Simulation summary

compound	method	nearest Au neighbor distance at the minimum-energy binding site [Å]	vertical distance above the outermost atom of the clean surface, at the minimum-energy site [Å]	Bader partial charge at the energetically preferred site [e]	Hirshfeld spin moment (absolute value) of the adsorbed atom at its global-minimum adsorption site [μ_B]	E_hcp − E_fcc [eV]
Ga/Au(111) (single adatom)	r2SCAN+rVV10	2.59	1.95	0.54	0.00	0.032